Computed values

- bare Cu(111) surface relative to amorphous HfO2 with 6.7 OH nm⁻², initial uptake of HfI4 after the inhibitor pyridine (100 Pa; a layer with a one-molecule gap in each cell wherever it stays), precursor pressure of 10 Pa: transition-state theory on r²SCAN+rVV10 (no better than guessing on published processes) (remark: this method missed its lab check on sticking probabilities; first steps on ideal surfaces, not a film's selectivity; one patch of a glass that a learned potential made; this approach missed its lab check on selectivity; uptake on Cu(111) may be too low; uptake on HfO2 may be too high) log10 of the uptake rate on Cu(111) over that on HfO2 (150 °C) 0.0, log10 of the uptake rate on Cu(111) over that on HfO2 (350 °C) 0.0